* gaseous RuH2Cl⁺, quintet, rearranged, cation of: chlorodihydridoruthenium: r2SCAN-D4//ωB97X-D3(BJ) (remark: a ground state's spin is unsure) spin-state splitting E_triplet − E_quintet (no ZPE) 0.20 eV
* gaseous Nb(NH2), name: amidoniobium: B2GP-PLYP-D3(BJ)//ωB97X-D3(BJ) (remark: the triplet is spin-contaminated, so the true gap may differ much) spin-state splitting E_triplet − E_quintet (no ZPE) 0.43 eV
* gaseous NbI2⁻, quintet, anion of: niobium diiodide: r2SCAN-D4//ωB97X-D3(BJ) spin-state splitting E_triplet − E_quintet (no ZPE) 0.62 eV
* gaseous MoH(CO)⁻, quintet, anion of: carbonylhydridomolybdenum: ωB97M-V//ωB97X-D3(BJ) (remark: a ground state's spin is unsure) spin-state splitting E_triplet − E_quintet (no ZPE) 0.28 eV
* gaseous RuCl2(OH)⁻, quintet, anion of: dichloro(hydroxo)ruthenium: ωB97M-V//ωB97X-D3(BJ) spin-state splitting E_triplet − E_quintet (no ZPE) 0.20 eV
* gaseous RuOCl⁻, quintet, anion of: chlorooxoruthenium: B2GP-PLYP-D3(BJ)//ωB97X-D3(BJ) spin-state splitting E_triplet − E_quintet (no ZPE) 0.36 eV
* gaseous Fe(PF3), name: (trifluorophosphine)iron: PBE0-D3(BJ)//ωB97X-D3(BJ) (remark: the triplet is spin-contaminated, so the true gap may differ much; a ground state's spin is unsure) spin-state splitting E_triplet − E_quintet (no ZPE) 0.23 eV
* gaseous CoCl2(PH3)⁺, quintet, cation of: dichloro(phosphine)cobalt: ωB97M-V//ωB97X-D3(BJ) (remark: a ground state's spin is unsure) spin-state splitting E_triplet − E_quintet (no ZPE) -0.07 eV
* gaseous VCp, name: (cyclopentadienyl)vanadium: ωB97M-V//ωB97X-D3(BJ) (remark: the triplet is spin-contaminated, so the true gap may differ much) spin-state splitting E_triplet − E_quintet (no ZPE) 0.19 eV
* gaseous MoO, name: molybdenum monoxide: ωB97M-V//ωB97X-D3(BJ) (remark: the triplet is spin-contaminated, so the true gap may differ much) spin-state splitting E_triplet − E_quintet (no ZPE) 0.26 eV
* gaseous V(NH2)2⁻, quintet, anion of: diamidovanadium: PBE0-D3(BJ)//ωB97X-D3(BJ) (remark: the triplet is spin-contaminated, so the true gap may differ much; a ground state's spin is unsure; the ion may have a lower form) spin-state splitting E_triplet − E_quintet (no ZPE) 0.16 eV
* gaseous W(CO)(NH3), name: ammine(carbonyl)tungsten: ωB97M-V//ωB97X-D3(BJ) (remark: the triplet is spin-contaminated, so the true gap may differ much) spin-state splitting E_triplet − E_quintet (no ZPE) 0.47 eV